First-principles data

r²SCAN+rVV10 predicts that Ta2CTeS [P3m1] has a Ta 5d electron count per atom (filled states) of 3.9, a C 2p electron count per atom (filled states) of 3.4, a centroid of the occupied C 2p PDOS (EF = 0) of -5.07 eV, a Te 5s electron count per atom (filled states) of 1.8, a centroid of the occupied Te 5s PDOS (EF = 0) of -11.66 eV and a Te 5p electron count per atom (filled states) of 4.1.

r²SCAN predicts that PdLaF7 [P2_1/c, monoclinic] has a F 2p electron count per atom (filled states) of 5.5 and a VBM-referenced center of mass of the occupied F 2p partial DOS of -2.37 eV.

r²SCAN predicts that Au4Cu4Pt [I4/mmm, tetragonal] has a formation enthalpy of -0.06 eV atom⁻¹.

r²SCAN gives GdYCu2O4 [P-3m1] an electron effective mass in the ab plane of 0.88 m_e and an effective mass of electrons along the crystallographic c axis of 1.1 m_e.

r²SCAN predicts that ScNiRhAu [Pmmm] has a 44 component of the elastic stiffness tensor in Voigt notation of 94.7 GPa, a 55 component of the elastic stiffness tensor in Voigt notation of 108 GPa and a 66 component of the elastic stiffness tensor in Voigt notation of 95.2 GPa.

r²SCAN gives Hg2TcZr3 [P4/mmm, tetragonal] a Zr–Tc nearest-neighbor distance of 2.83 angstrom and a Zr–Hg nearest-neighbor distance of 3.06 angstrom.

r²SCAN predicts that Pd2Co [I4/mmm, tetragonal] has a Co–Pd nearest-neighbor distance of 2.62 angstrom.

r²SCAN predicts that ZnLaAsN [P6_3mc, hexagonal] has a mean interband ε″ (800–2500 nm) of 15.